DFT results

Within HSE, a Si DB backed by three N atoms near the interface of Si₃N₄ with the polar faces of GaN (5.1 Å from the N-face GaN (0001̄) interface (interface 2) into the amorphous Si₃N₄) (remark: one site in one model; this method missed its lab check) is found to have an a_iso (29Si, atom with the most spin, q = 0) of -834.5 MHz.
The reaction HCl(g) → HCl(surface, split or whole) on rearranged bare monoclinic HfO₂(001) after adsorption of 11.4 HCl/nm² (simulation cell with a 1.05 nm² cross-section parallel to the surface) was studied in HSE06//r²SCAN+rVV10 (remark: not checked against measurements; a rebuilt layer, which a real surface needn't reach), where its average reaction energy from zero to this coverage equals -1.05 eV and its avg. reaction energy, initial coverage 8.5 nm⁻², final coverage as stated equals -0.80 eV.
O vacancy near the amorphous Al₂O₃/amorphous InGaZn₄O₇ interface (layer: amorphous Al₂O₃, distance from interface 2: 3.9 Å, bonded atoms: 4 Al) was studied in HISS (remark: one site in one model; one charge is only metastable; the same calculation in HSE06 missed its lab check), where its (+1/0) charge transition level above the a-InGaZn₄O₇ VBM equals 4.26 eV.
The reaction N-H* + Hf(NEtMe)4 → N-Hf(NEtMe)3* + HNEtMe (first ligand exchange) on AlN(101̄0) with adsorbed NH₂ (one per top Al) and H (one per top N) (cell cross-section 0.93 nm² parallel to the surface) was studied in r²SCAN+rVV10, where its ZPE contribution to the adsorption energy of the precursor state before reaction equals 0.03 eV and its ZPE contribution to the overall reaction energy, with reactants and products both at infinite separation equals 0.02 eV.
B on N's site beside a vacancy of N in free-standing monolayer h-BN was studied in HSE (remark: depends on the cell's size; not checked against measurements), where its formation energy when neutral (from α-B and N2 gas) equals 13.06 eV, its formation energy in charge state 0 with the chemical potentials at the B-rich limit equals 7.72 eV and its formation energy in charge state 0 with the chemical potentials at the N-rich limit equals 15.73 eV.
Al(CH3CH(CH2)CH3)2I adsorbed on Al-terminated γ-TiAl(110) was studied in r²SCAN+rVV10//rev-vdW-DF2 (remark: the same calculation in rev-vdW-DF2 missed its lab check on binding energies; some starts fell apart, so it may be short-lived; the slab's lower magnetic state isn't used), where its harmonic Gibbs free energy of adsorption at 10 Pa and 200 °C equals -0.18 eV, its harmonic Gibbs free energy of adsorption at 10 Pa and 300 °C equals 0.12 eV and its harmonic Gibbs free energy of adsorption at 10 Pa and 400 °C equals 0.42 eV.
an isolated pair of neutral Cu and Tc atoms (lowest electronic state found, head-on collision, by centre-of-mass energy) was studied in scalar-relativistic r²SCAN (remark: not checked against measurements), where its minimum interatomic separation R_min in a collision at 1000 eV equals 0.606 Å and its minimum interatomic separation R_min in a collision at 3000 eV equals 0.4309 Å.
Al(C₂H₅)₂(ads) → Al(C₂H₅)(ads) + C₂H₅(ads) on Al₃Ti(110) with Al termination was studied in rev-vdW-DF2 (remark: this method puts whole depositions too far uphill), where its reaction energy at infinite separation of the adsorbed species equals 0.03 eV.
Within HSE, a vacancy of Si in beta-Si3N4 (P63/m) (charge -3, spin 1/2, about Cs symmetry, nucleus: Si with 4 N at 1.66 to 1.76 Å, 3.7 Å from the atom with the most spin, mean of 2 alike) (remark: the isotropic part lacks core polarization) is found to have an isotropic HFCC of ²⁹Si of 2.15 MHz and a ²⁹Si anisotropic hyperfine parameter b (with A∥ = a + 2b) of -1.17 MHz.
Within rev-vdW-DF2, the surface step CCHO* + O* → CCO* + OH* on the (101̄1) face of ruthenium is found to have a carbon-hydrogen distance in the activated complex (bond being broken) of 1.46 Å, a H–O distance in the transition state, forming bond of 1.20 Å, a TS imaginary mode frequency with a frozen slab (absolute value) of 1483 cm⁻¹, a Bader charge on the adsorbate in the transition state (net) of -1.26 e and an E_ZPE(TS) − E_ZPE(IS) of -0.16 eV.
Within GGA-PBEsol, calcium- and zirconium-codoped wurtzite AlN, with 16.7% and 16.7% of cation sites occupied, respectively ((0001) thin film under 0% biaxial strain, one quasirandom Al₃₂Ca₈Zr₈N₄₈ supercell, monodomain state) (remark: the same calculation in r2SCAN+rVV10 missed its lab check) is found to have an effective thin-film piezoelectric coefficient d33,f (substrate-clamped, along the surface normal) of 9.60 pm/V.
Within transition-state theory on r²SCAN+rVV10, the reaction Ru(C5H5)* + H2 → RuH* + CpH on hydroxylated monoclinic ZrO2(-111), with 4.5 bridging OH per nm², carrying the product of O-H* + RuCp2 → O-Ru(C5H5)* + CpH (supercell area 1.33 nm², p_gas = 10 Pa) (remark: not checked against measurements; a lower path may exist; the precursor's own reaction is doubtful; the product can fall back, so it assumes a further step that takes 1 s; with estimated vibrations) is found to have a log10(r_net / s⁻¹) per site at 150 °C, competing reactions neglected of -22.8, a log10(r_net / s⁻¹) per site at 250 °C, competing reactions neglected of -17.9, a log10(r_net / s⁻¹) per site at 350 °C, competing reactions neglected of -14.7 and a log10(r_net / s⁻¹) per site at 450 °C, competing reactions neglected of -13.7.
Within r²SCAN, O-site S in InGaZnO₄ (P2/m, monoclinic) (cation-ordered structure, O site coordinated by 1 Ga + 3 In, average distance 2.15 Å, total magnetic moment 0 μB for q = +6 and 1 μB for q = +5, metastable configuration for q = +6) (remark: it has rearranged away from the named sites; the same atoms are lower as another defect; one charge is never the lowest (negative U); an unsure charge correction; this method missed its lab check) is found to have an ε(6+/5+) − Ev of 0.18 eV and an Ec − ε(6+/5+) of 1.61 eV.
La on Si's site in a stack of amorphous SiO2 between Ru(0001) electrodes with 1.1 more O per nm² (4.5 Å from the electrode's outer plane at interface 1, in the amorphous SiO2, at a site bonded to 4 O, 10.5×10¹³ per cm²) was studied in HSE (remark: one site in one model; the defect moves or rebonds away from this site; includes another atom's leaving its site; includes a wider rearrangement of the stack; a lone defect's would differ; run without spin; a hybrid's energy for a metal is a doubtful reference; not checked against measurements), where its formation energy at the electrode's Fermi level (against double hcp La and Si) equals -1.90 eV.
La-substituted wurtzite GaN (16.7% cation-site substitution) ((0001) film, εxx = εyy = -1%, single SQS cell (Ga₄₀La₈N₄₈)) was studied in LDA (remark: the same calculation in r2SCAN+rVV10 missed its lab check), where its high-frequency relative permittivity ε∞ perpendicular to c equals 6.60 and its ε∞ (E ∥ c) equals 6.76.
Within rev-vdW-DF2 on r²SCAN+rVV10 geometries, the reaction Si-O + H2O → Si-OH + H-O of one molecule with one Si-O bond in amorphous Si2N2O (at one 1.64 Å bond picked as typical, with the attacked Si bonded to 1 O and 3 N, and the leaving O to 2 Si at an angle of 114° to the bond) (remark: not checked against measurements; a learned potential made the glass; other bonds change too) is found to have an E(pre-reaction complex) − E(empty glass) − E(free molecule) of -0.04 eV.
the elementary step MoBr₂* + * → MoBr* + Br* on Mo(321) was studied in rev-vdW-DF2, where its molybdenum-bromine distance in the activated complex (bond being broken) equals 2.96 Å, its TS imaginary mode frequency with a frozen slab (absolute value) equals 32 cm⁻¹, its Bader charge on the adsorbate in the transition state (net) equals -0.90 e and its E_ZPE(TS) − E_ZPE(IS) equals -0.01 eV.
Within harmonic transition-state theory on rev-vdW-DF2, the elementary step IrCl(CO)₃* + * → Ir(CO)₃* + Cl* on Ir(111) (remark: this method missed its lab check on barriers; it probably has a faster way to split) is found to have a log₁₀ of the forward rate constant kf (s⁻¹) at 200 °C of 11.3, a log₁₀ of the forward rate constant kf (s⁻¹) at 300 °C of 11.5, a log₁₀ of the forward rate constant kf (s⁻¹) at 400 °C of 11.7, a log10 of the reverse rate constant in s⁻¹ at 300 °C, per site at unit coverages of 9.4 and a log10 γ at 300 °C, γ = reaction probability per gas-surface collision of 0.0.
Within PBE0-D3(BJ), the gas-phase reaction ZnMe(OCH2CF3) → ZnMe + OCH2CF3 is found to have a d_reactant(Zn-O), leaving ligand of 1.786 Å, a total WMBO to the leaving ligand of 0.35, a reciprocal of the compliance constant of the bond that breaks of 306 N/m, a Bader charge of the leaving ligand in the reactant of -0.69 e and a bond snapping energy (electronic, unrelaxed fragments) of 392 kJ/mol.
Within RPBE, CsCl-type MgRh (remark: not checked against measurements) is found to have a total Fermi surface area, summed over both spins of 37.9 Å⁻², an average Fermi velocity of 7.25 ×10⁵ m/s and a density of states at the Fermi level of 0.531 states/(eV atom).
gaseous Nb(NH2)3 (name: triamidoniobium) was studied in CCSD(T)//ωB97X-D3(BJ) (remark: not checked against measurements), where its IP_vert equals 6.48 eV and its first adiabatic ionization energy equals 5.75 eV.
Within GGA-PBEsol, the W (bcc) Σ57[11̄0](445) STGB (remark: not checked against measurements) is found to have a W_sep (work of separation) of 5.27 J m⁻².
a vacuum-separated Hf₀.₅Zr₀.₅O₂ (101) slab containing 8 cation planes and constructed from the non-centrosymmetric orthorhombic structure (space group Pca2_1) (polarization along the c axis, alternating Hf/Zr layers, coverage of 1 H₂O per 37 Å² on each surface) was studied in r²SCAN+rVV10 (remark: not checked against measurements; it may have no barrier to the lower form; only metastable), where its ECN of cation layer 1 from the P+ surface equals 5.8, its ECN of cation layer 2 from the P+ surface equals 6.3, its ECN of cation layer 3 from the P+ surface equals 6.6, its ECN of cation layer 4 from the P+ surface equals 6.5, its ECN of cation layer 5 from the P+ surface equals 6.3 and its ECN of cation layer 6 from the P+ surface equals 6.5.
Within HSE06 on r²SCAN+rVV10 geometries, zinc-blende-type AlN alloyed with In at a cation fraction of 33.3% (fully relaxed, single Al₃₂In₁₆N₄₈ SQS) (remark: not checked against measurements) is found to have an energy relative to the wurtzite phase of 22.8 meV per formula unit.
Within r²SCAN + Boltzmann transport with a constant mean free path, CaHgSn (P6₃mc, hexagonal) (DFT-r2SCAN optimised crystal structure) (remark: this method missed its lab check; so anisotropic that a polycrystal's value can lie far from the mean) is found to have an apparent Hall density at T = 295 K based on the magnitude of the average RH of 0.102 ×10²² cm⁻³ and a carrier Hall mobility normalised to a mean free path of 1 nm at 295 K of 6.18 cm²/(V s).
Within r²SCAN+rVV10, a substitutional Sn impurity in trigonal Te (P3₁21, trigonal) is found to have a Bader charge of the Sn atom in charge state -1 of 0.56 e and a Bader charge of the Sn atom in charge state -2 of 0.55 e.
Within HSE06-D3(BJ)//r²SCAN+rVV10 with a CCSD(T) cluster correction, the etch step (*O)3SiH + HF(g) → (*O)2SiHF + *OH (HF breaking the Si-O back bond) on α-cristobalite SiO2(101) with 4.9 single silanols per nm² (1.63 nm² cell) (remark: not checked against measurements) is found to have an adsorption energy E_ads before reaction (negative = exothermic) of -0.63 eV and a relative energy of the product (separated reactants = 0) of 0.09 eV.
Within CCSD(T)//PBE0-D3(BJ), the gas-phase reaction ScCp2(NEtMe) → ScCp2 + NEtMe (remark: not checked against measurements) is found to have a bond dissociation enthalpy at 298 K of 334.4 kJ/mol.
the gas-phase dissociation SiH3(tBu) → SiH2(tBu) + H was studied in ωB97M-V//ωB97X-D3(BJ) (remark: not checked against measurements), where its bond dissociation energy (BDE) at 0 K equals 3.97 eV.
gaseous Lu(OH) (name: hydroxolutetium) was studied in ωB97X-D3(BJ), where its harmonic frequency ω_1 (of 4 modes, lowest first) equals 303 cm⁻¹, its harmonic frequency ω_2 (of 4 modes, lowest first) equals 318 cm⁻¹, its harmonic frequency ω_3 (of 4 modes, lowest first) equals 654 cm⁻¹ and its harmonic frequency ω_4 (of 4 modes, lowest first) equals 4005 cm⁻¹.
Within r²SCAN, an O atom (bonded to 2 In and 2 Zn at 2.02 to 2.24 Å) in amorphous 4:2:3 indium-gallium-zinc oxide (sample 4, generated by quenching, no defect introduced) (remark: such values missed their lab check; a learned potential made the glass; the sign means little, as η is near 1) is found to have a C_Q(¹⁷O) of -2.63 MHz and a η (EFG) of 0.96.
Within ωB97M-V//PBE0-D3(BJ), the gas-phase reaction Ni(acac)2 + HF → NiF(acac) + Hacac (acac: acetylacetonato) (remark: not checked against measurements; unsure, as CCSD(T) disagrees; spin-contaminated; a ground state's spin is unsure) is found to have a ΔrH(298 K) of 75.1 kJ/mol, a ΔG_rxn at 298 K and 1 bar of 48 kJ/mol, a ΔG_rxn at 500 K and 1 bar of 28 kJ/mol and a ΔG_rxn at 700 K and 1 bar of 10 kJ/mol.